According to HSE06 hybrid DFT, Ca<sub>2</sub>Ni<sub>4</sub>AgSb<sub>3</sub> [No. 115] (remark: doubtful: it includes the strain energy of another functional's geometry) has a ΔH<sub>f</sub> of -0.50 eV atom⁻¹.
At the SevenNet-l3i5 (machine-learned potential) level, TiPd2NiGe2 [P-4m2] shows a cell volume per atom of 14.9 Å3/atom.